First-principles data

We ran isotropic Eliashberg theory in r2SCAN on WNbTi₂C₄ [P2/m] and found that its superconducting temperature by isotropic Eliashberg theory is 11.5 K. We ran isotropic Eliashberg theory in PBEsol on cubic ReO3 [Pm-3m] and found that its superconducting temperature by isotropic Eliashberg theory is 0.0 K.